We ran DFT-r2SCAN on BaO2Zn in Pnma, no. 62 and found that its volumetric mass density is 6.15 g/cm3 and its atomization energy per atom is 4.50 eV per atom. When Ag2C16EuN12Ni in Pm, no. 6 is calculated with r²SCAN+rVV10 (remark: the magnetic order is undecided), the net magnetic moment μ is 0.22 Bohr magnetons per atom.